With RPBE at r2SCAN's lattice, we obtain for P on the Si site adjacent to P on the Si site (P_Si–P_Si) in zirconium silicate (ZrSiO4) (I41/amd, #141) (charge state 0, Cs symmetry) (remark: the structure may be metastable in r2SCAN) a mean distance from P to 4 O neighbours (for the defect's P with the shorter distance to its nearest O) of 1.552 Å and a mean distance from P to 3 O neighbours (for the defect's P with the longer distance to its nearest O) of 1.592 Å.
Calculations on a Si antisite on the Hf site adjacent to P on the Si site (Si_Hf–P_Si) in hafnium silicate (HfSiO4) (I41/amd, #141) (charge state -1, C1 symmetry) with r²SCAN yield a mean distance from P to 4 O neighbours (for the defect's P) of 1.537 Å and a net spin moment of 0 μB.